Formula; Method; Change in permanent dipole moment Δμ [D]
hBN with C on B(-1,-2) B(0,-1) B(0,0) N(-1,-2) N(0,-1) N(0,0) at (+2, +2)% strain; r2SCAN Berry phase and orbital centroids; 2.54